First-principles data

A surface Ge atom (bonded to S and 3 Ge; 2.1 Å below the surface's top heavy atom; one of 4 alike) of Ge(100)-(2×1) slab with one SH at the same end of every dimer in a row and one H at the opposite end was studied in r2SCAN on r2SCAN+rVV10 geometries, where its Bader charge of Ge (ground state) equals 0.36 e, its Bader charge of Ge (with the core hole, counting its charge) equals 0.04 e and its range of the initial-state Ge 3d5/2 shifts over the like atoms (highest less lowest) equals 0.08 eV.
A surface Ge atom (bonded to 2 Ge and Si; 0.2 Å above the adsorbate-free surface's top heavy atom) beside reacted 1,3-dimethylimidazol-2-ylidene (turned into C5H9N2 (with H from the slab, with no bond to the surface)) on H-terminated Si$_{0.5}$Ge$_{0.5}$(100)-(2×1) (one H per dimer atom) (adsorbed at a surface density of 0.82 × 10¹⁴ per cm²) was studied in r2SCAN on r2SCAN+rVV10 geometries (remark: one random arrangement of the alloy; other products may be lower), where its Bader charge of Ge (ground state) equals 0.01 e and its Bader charge of Ge (with the core hole, counting its charge) equals -0.37 e.
Within r2SCAN meta-GGA, Ge substituting for Ru at the I2 intrinsic stacking fault on (0001) in hexagonal ruthenium metal [P6$_{3}$/mmc, #194] is found to have a Bader charge of Ge (on the site nearest the fault plane) of 0.13 e, a distance from Ge to its nearest atom (on the site nearest the fault plane) of 2.703 Å, a Bader charge of Ge (far from the fault) of 0.18 e, a distance from Ge to its nearest atom (far from the fault) of 2.661 Å and a relaxation volume (far from the fault) of 1.0 Å³.
F on O's site next to Ge on Si's site in alpha-quartz SiO2 [P3221] (charge +1, atom: Ge with 3 O at 1.69 to 1.70 Å and 1 F at 1.95 Å, part of the defect) was studied in r2SCAN meta-GGA, where its Bader charge of Ge (ground state) equals 2.56 e.
an extra Ge atom in hydrogenated amorphous silicon nitride (SiN:H) with 20% H (charge 0, mean over cells) was studied in r2SCAN meta-GGA (remark: the glass is a bond-switching model; the guest binds to a flaw of the glass in some cells), where its Bader charge of Ge (at the start of migration) equals 0.84 e, its net spin moment (at the start of migration) equals 0 μB, its distance from Ge to its nearest atom (at the start of migration) equals 1.66 Å and its strain energy of the glass (at the start of migration) equals 5.25 eV.
Interstitial Ge (Ge$_{i}$) diffusion in cubic tantalum monocarbide [Fm$\bar{3}$m, #225] was studied in r2SCAN meta-GGA, where its Bader charge of Ge (at the transition state) equals 0.69 e, its magnetic moment of Ge (at the transition state) equals 0.0 μB, its relaxation volume (at the transition state) equals 23.9 Å³, its shortest Ge-C distance (at the transition state) equals 1.83 Å and its shortest Ge-Ta distance (at the transition state) equals 2.21 Å.
An Al substitutional on Ge (AlGe) in α-quartz germanium oxide [P3$_{1}$21, #152] (charge -1, atom: Ge with 4 O at 1.71 to 1.77 Å, 3.1 Å from the defect) was studied in r2SCAN meta-GGA, where its Bader charge of Ge (ground state) equals 2.51 e and its change in the Bader charge of Ge (from the perfect crystal) equals -0.01 e.
Within r2SCAN meta-GGA, C on Si's site next to Ge on Si's site in β-Si3N4 [P63/m] (charge 0, atom: Ge with 4 N at 1.82 to 1.85 Å, part of the defect) is found to have a Bader charge of Ge (ground state) of 2.17 e.
Within r2SCAN meta-GGA, a Ge substitutional on Cu (GeCu) in tetragonal copper dialuminide [I4/mcm, #140] is found to have a Bader charge of Ge of -1.92 e, a magnetic moment of Ge of 0.0 μB, a relaxation volume of 8.3 Å³, a shortest Ge-Cu distance of 2.39 Å and a shortest Ge-Al distance of 2.69 Å.
Within r2SCAN meta-GGA, Ge on N's site at the prismatic stacking fault on (11-20) in AlN [P63mc] (with a shift of 1/2[1-101], charge -1) is found to have a Bader charge of Ge (on the site nearest the fault plane) of -2.80 e, a distance from Ge to its nearest atom (on the site nearest the fault plane) of 2.214 Å, a Bader charge of Ge (far from the fault) of -2.83 e and a distance from Ge to its nearest atom (far from the fault) of 2.203 Å.
amorphous Ru$_{50}$Ta$_{50}$ with one Ru atom replaced by Ge (avg. over sites) was studied in r2SCAN meta-GGA (remark: a learned potential made the glass), where its Bader charge of Ge equals -0.45 e, its Bader volume of Ge equals 15.1 Å³, its magnetic moment of Ge equals 0.0 μB and its distance from Ge to its nearest atom equals 2.48 Å.
Within r2SCAN on r2SCAN+rVV10 geometries, a Ge atom (bonded to 2 N) of gaseous bis(bis(trimethylsilyl)amido)germanium (Ge(hmds)2) (one molecule in free space) is found to have a Bader charge of Ge (ground state) of 1.08 e and a Bader charge of Ge (with the core hole, counting its charge) of 1.36 e.
Within r2SCAN meta-GGA, Ge on Hf's site in HfSiO4 [I41/amd] (charge -2, atom: Ge with 8 O at 2.23 to 2.46 Å, part of the defect) is found to have a Bader charge of Ge (ground state) of 1.50 e.
Within r2SCAN meta-GGA, an Ge atom dissolved interstitially in amorphous Al$_{2}$O$_{3}$ (charge 0 e, most stable site in each amorphous cell, cell-averaged) (remark: a learned potential made the glass) is found to have a Bader charge of Ge of -0.01 e and a net spin moment of 0 μB.
Interstitial Ge (Ge$_{i}$) diffusion in orthorhombic titanium disilicide [Fddd, #70] (c > b > a) was studied in r2SCAN meta-GGA, where its Bader charge of Ge (at the transition state) equals -1.22 e, its magnetic moment of Ge (at the transition state) equals 0.0 μB, its relaxation volume (at the transition state) equals 21.8 Å³, its shortest Ge-Si distance (at the transition state) equals 2.28 Å and its shortest Ge-Ti distance (at the transition state) equals 2.52 Å.
Within r2SCAN meta-GGA, a Ge–O defect pair (Ge$_{Ga}$–O$_{i}$) in β-gallia [C2/m, #12] (charge +1, on the Ga site with 6 O at 1.94 to 2.08 Å and the O site with 3 Ga at 1.84 to 1.94 Å, atom: Ge with 6 O at 1.85 to 1.98 Å, part of the defect) is found to have a Bader charge of Ge (ground state) of 2.51 e.